decomposition of surface-bound SiCl2SiCl3 to surface-bound SiCl3 and SiCl2 on silicon-terminated tetragonal MoSi2(112) by harmonic transition-state theory on rev-vdW-DF2 (remark: this method missed its lab check on barriers; only an estimate, as no saddle converged) → log10 k_fwd (s⁻¹) at 200 °C 6.4, log10 k_fwd (s⁻¹) at 300 °C 7.4, log10 k_fwd (s⁻¹) at 400 °C 8.1, log10 k_b (s⁻¹ per site, unit coverages) at 300 °C 3.1
the reaction Ru(CH3)Cp(CO)2* + O* → Ru(cyclo[CCHCHCHCH])(CH3)(CO)2* + OH* on Ru(0001) by harmonic transition-state theory on rev-vdW-DF2 (remark: this method missed its lab check on barriers) → lg(k_f/s⁻¹) at 200 °C, site-normalised, unit coverages 1.3, lg(k_f/s⁻¹) at 300 °C, site-normalised, unit coverages 3.3, lg(k_f/s⁻¹) at 400 °C, site-normalised, unit coverages 4.7, log10 k_b (s⁻¹ per site, unit coverages) at 300 °C -4.7
elementary step Mo(C2H5)F4* + * → MoF4* + C2H5* on Mo(110) by harmonic transition-state theory on rev-vdW-DF2 (remark: this method missed its lab check on barriers; DFT didn't follow the whole path) → log10 k_fwd (s⁻¹) at 200 °C 10.9, log10 k_fwd (s⁻¹) at 300 °C 11.4, log10 k_fwd (s⁻¹) at 400 °C 11.7, log10 k_b (s⁻¹ per site, unit coverages) at 300 °C 4.6
the reaction Al(CH3)3* → Al(CH3)2* + CH3* on Al-terminated θ-CuAl2(001) precovered with 1.6 acac per nm², 1.83 nm² cell, acac: acetylacetonate by harmonic transition-state theory on r²SCAN+rVV10//rev-vdW-DF2 (remark: the same calculation in rev-vdW-DF2 missed its lab check on clean surfaces' barriers; the surface itself rearranges; may be too fast, as any rise to the separated fragments isn't counted) → log10 k_fwd (s⁻¹) at 200 °C 8.6, log10 k_fwd (s⁻¹) at 300 °C 9.2, log10 k_fwd (s⁻¹) at 400 °C 9.6
elementary step CH3CCH* + * → CH3C* + CH* on Al-terminated Al3Ti(110) by harmonic transition-state theory on RPBE//rev-vdW-DF2 → log10 k_fwd (s⁻¹) at 200 °C 3.6, log10 k_fwd (s⁻¹) at 300 °C 5.3, log10 k_fwd (s⁻¹) at 400 °C 6.4, log10 k_b (s⁻¹ per site, unit coverages) at 300 °C 7.8, log10 of the reaction probability per gas-surface collision at 300 °C -3.1
cleavage of hydrogen from surface-bound CH3C(CH)C(CH2)CH2, with CH3C(C)C(CH2)CH2 and H both staying adsorbed, on RuAl(100) terminated by aluminum by harmonic transition-state theory on RPBE//rev-vdW-DF2 → log10 k_fwd (s⁻¹) at 200 °C -4.8, log10 k_fwd (s⁻¹) at 300 °C -1.8, log10 k_fwd (s⁻¹) at 400 °C 0.4, log10 k_b (s⁻¹ per site, unit coverages) at 300 °C 8.0
reaction of adsorbed RhCl(PF3)2 with adsorbed Si to give adsorbed Rh(PF3)2 and adsorbed SiCl on Rh(111) pre-covered with 10.2 Si atoms per nm², lateral cell area: 1.57 nm² by harmonic transition-state theory on optB88-vdW//rev-vdW-DF2 (remark: the same calculation in rev-vdW-DF2 missed its lab check on clean surfaces' barriers; an adsorbed state may be short-lived; it may split as it lands; the surface itself rearranges; the barrier may be too low, as DFT didn't follow the whole path; may be too fast, as any rise to the separated fragments isn't counted) → lg(k_f/s⁻¹) at 200 °C, site-normalised, unit coverages 7.8, lg(k_f/s⁻¹) at 300 °C, site-normalised, unit coverages 8.6, lg(k_f/s⁻¹) at 400 °C, site-normalised, unit coverages 9.3
elementary step CH3C(CH)NC(CH3)NC(CH2)CH2* + * → CH3C(C)NC(CH3)NC(CH2)CH2* + H* on Cu(111) by harmonic transition-state theory on r²SCAN+rVV10//rev-vdW-DF2 (remark: the same calculation in rev-vdW-DF2 missed its lab check on barriers) → log10 k_fwd (s⁻¹) at 200 °C -3.2, log10 k_fwd (s⁻¹) at 300 °C -0.3, log10 k_fwd (s⁻¹) at 400 °C 1.7, log10 k_b (s⁻¹ per site, unit coverages) at 300 °C 6.6